- anatase TiO2 with 1 Y for Ti and 1 Ta for Ti in 8 formula units, lowest arrangement found, stress-free, space group P1, the ideal anatase cell's axes a ≤ b, single domain at 0 K and fixed strain: r2SCAN+rVV10 with PBEsol's Born charges and ε∞ (remark: this method missed its lab check; the cell is polar, so this may be a frozen ferroelectric's response) minimum principal static relative permittivity 21.5, middle eigenvalue of the static dielectric tensor 53.0, largest eigenvalue of the static dielectric tensor 58.9
- isolated neutral Al–Ir atom pair, lowest electronic state found, relative to the separated-atom limit: scalar-relativistic ωB97M-V (remark: not checked against measurements) pair potential V(r) at r = 0.6 Å 796.8 eV, pair potential V(r) at r = 0.7 Å 469.9 eV, pair potential V(r) at r = 0.8 Å 288.8 eV
- hydrolytic Si–N scission by liquid H2O in a Si(NHSiH₃)(OH)₂-NHSiH₃ cluster representing silicon nitride, alt. to lowest path found, associative mechanism, pure H₂O, 3 additional explicit H₂O: LC-ωPBE-D3(BJ)/SMD//B3LYP-D4 (remark: this method missed its lab check; ωB97M-V's Si-N barriers are far below those from measured etch rates) activation free energy at 25 °C (largest rise from the reactants or any earlier minimum) 96.4 kJ mol⁻¹
- NiSi₂ (nickel silicide) (space group Fm3̄m), suspended 0.63 nm diameter [110]-oriented nanowire, modeled as a periodic Ni₃Si₆ cell of 9 atoms: RPBE on rescaled r2SCAN geometries (remark: this method missed its lab check on elements' work functions) work function 4.72 eV
- surface reaction CH₃CH₂CH₃_ads → CH₃CH₂CH₂_ads + H_ads on single-crystal Co(0001): RPBE//rev-vdW-DF2 (remark: not checked against measurements) energy of reaction with all species adsorbed separately 0.56 eV
- amorphous InGaZnO₄, O atom (bonded to 1 In, 1 Ga and 2 Zn; to 1 Ga and 2 Zn without the defect; 1.94 Å from the defect) at an O vacancy (charge +2; the missing O was bonded to 2 In and 1 Zn; nearest metals Zn at 2.0 Å, In at 2.1 Å, In at 2.3 Å, Zn at 2.7 Å and Zn at 3.1 Å): r2SCAN (remark: such values missed their lab check; a learned potential made the glass) ¹⁷O C_Q -2.23 MHz, asymmetry parameter of the nuclear quadrupole interaction 0.28
- Al3Sc (space group Pm-3m), Cu on Al's site at the antiphase boundary on (111), with a shift of 1/2[1-10], relative to its site in the bulk: r2SCAN (VASP) (remark: not checked against measurements) E_site at d = 1.1 Å from the fault center (neighbors: 8 Al, 4 Sc) 0.260 eV, E_site at d = 1.1 Å from the fault center (neighbors: 9 Al, 3 Sc) 0.135 eV, E_site at d = 3.5 Å from the fault center (neighbors: 4 Sc, 8 Al) 0.187 eV, E_site at d = 10.6 Å from the fault center (neighbors: 4 Sc, 8 Al) -0.001 eV
- reaction step from Al(CH₃)₂* and WF₆* to Al(CH₃)₂F* and WF₅* on the W(110) facet: optB88-vdW//rev-vdW-DF2 (remark: this method puts whole depositions too far uphill; an adsorbed state has a lower form, perhaps behind a barrier; a bond is so stretched that an adsorbate may be little more than its pieces) energy of reaction with all species adsorbed separately -2.32 eV
- amorphous MoO3 with 4.1 OH per nm² (a model of molybdenum's native oxide), reaction O-H* + MoO2Cl2 → O-MoO2Cl* + HCl at a full inhibitor layer of 3-hexyne (bound by hexyne + H* → C6H11*; 2.7 per nm²), 1.46 nm² cell, gas at 10 Pa: transition-state theory on rev-vdW-DF2//r2SCAN+rVV10 (remark: not checked against measurements; from a constrained structure, not a true saddle; one patch of a glass that a learned potential made; the products lie above the transition state; the separated products may be too high; with estimated vibrations) log10 of the net rate per site in s⁻¹ at 250 °C, ignoring competing reactions -3.7, log10 of the net rate per site in s⁻¹ at 400 °C, ignoring competing reactions -3.0, log10 of the net rate per site in s⁻¹ at 550 °C, ignoring competing reactions -2.6
- wurtzite GaN (space group P63mc), interstitial Zn, charge +2, no free-carrier scattering, averaged over directions: HSE06 (partly with r2SCAN force constants) + T-matrix and Boltzmann transport (remark: the same calculation in r2SCAN missed its lab check on dopants that give free carriers; the defect's scattering is probably a little low) 300 K lattice thermal conductivity at a defect density of 1E17 cm-3 238 W/(m K), lattice thermal conductivity at 300 K for a defect concentration of 1 × 10¹⁸ cm⁻³ 232 W/(m K), k_L (300 K, defect conc. 1e19 cm⁻³) 193 W/(m K), phononic thermal conductivity at 300 K with 1 × 10²⁰ defects per cubic centimeter 101 W/(m K), lattice thermal conductivity κ_L (300 K, 1e21 defects/cm³) 38.6 W/(m K)
- zincblende GeSi, manganese at the germanium position, neutral defect with 3 unpaired electrons, host modeled as ordered: HSE06 (remark: rough, as its electronic state depends on the k-points) d(Mn–Si) to the closest Si atom 2.45 Å, spring constant for stretching between manganese and the closest silicon atom 7.1 eV/Å², manganese–silicon separation for the 2nd through 4th closest neighboring silicon atoms 2.46 Å, k_stretch(Mn–Si) for the 2nd–4th closest Si atoms to Mn 5.3 eV/Å²
- dissociation of Mo(C₆H₆)(NH₃)* into Mo(NH₃)* and C₆H₆* on Mo/N-terminated β-Mo₂N(001): r2SCAN+rVV10//rev-vdW-DF2 (remark: the same calculation in rev-vdW-DF2 missed its lab check; close to its periodic image, so may depend on the cell's size) energy barrier for the surface reaction from the adsorbed initial state 0.89 eV